DFT results

Within PBEsol, the (0001) facet of α-quartz GeO2 (5.7 Å film) is found to have an E_vac − E_VBM of 8.1 eV.